Task: estimate the SevenNet-l3i5 (machine-learned potential) result for Ga2Al2GeO8 [Cm] (+0.8% biaxial strain in the (001) plane).
Answer: total energy per atom referenced to zero strain 1.399 meV/atom and mean biaxial stress (tension positive) 2.595 GPa